First-principles data

1. Ti$_{6}$SiC$_{2}$ (space group P$\bar{6}$): revTPSS (remark: doubtful: it includes the strain energy of another functional's geometry) energy of mixing from Ti2Si and Ti2C in the P-62m structure -22.43 meV/atom